Within r²SCAN+rVV10, Ag2GeTe2Se (Cmc21) is found to have a mean electron mass of 0.09 m_e.